With r²SCAN+rVV10, we obtain for Sn2Tl2Se3 [C2/m] a ΔEf of -0.44 eV atom⁻¹.
With r²SCAN+rVV10, we obtain for C2H8Br2N2Zn [Ima2] a ΔEf of -0.45 eV atom⁻¹.
Calculations on SrFeF5 [P21/c] with r²SCAN+U yield a ΔEf of -3.32 eV atom⁻¹.
Calculations on Tl2CoNp3O12 [P-1] with r²SCAN+U yield a ΔEf of -2.19 eV atom⁻¹.
With r2SCAN, we obtain for RbLiHo2O4 [Cmcm] a ΔEf of -3.12 eV atom⁻¹.
With r2SCAN, we obtain for Al14ZnSi [Amm2] a ΔEf of 0.06 eV atom⁻¹.
With r2SCAN, we obtain for Ba2AgIn3Ga4 [P-4m2] a ΔEf of -0.45 eV atom⁻¹.
With r2SCAN, we obtain for Ti3Cu2Ga4 [C2/m] a ΔEf of -0.41 eV atom⁻¹.